DFT results

rev-vdW-DF2//r2SCAN+rVV10 run on Cl-covered Ge(001)-2×1, neutral Sb atom on Ge's site, 1.28 nm² cell (remark: r2SCAN+rVV10 missed its lab check) finished: segregation energy from the ninth atomic layer to the top atomic layer, with that site's Cl gone to the gas as ½ Cl2 (negative if favourable) = 0.22 eV